* Pt2Al3 (P-3m1): PBEsol N(E) within ~0.4 eV of E$_F$ 0.190 states/eV per atom
* hafnium zirconium titanium nitride HfZr$_4$TiN$_6$ (Cm): optB88-vdW N(E) within ~0.4 eV of E$_F$ 0.311 states/eV per atom
* indium gallium telluride In$_2$GaTe$_3$ (P-3m1): PBE N(E) within ~0.4 eV of E$_F$ 0.450 states/eV per atom
* iron boride Fe$_2$B (I4/mcm), S on the B site (SB), 1-in-8 replacement: r²SCAN N(E) within ~0.4 eV of E$_F$ 0.506 states/eV per atom, spin polarization near the Fermi level -40.65 %, net μ$_{spin}$ per cell 36.4 μ_B, largest local magnetic moment (spin contribution) 2.416 μ_B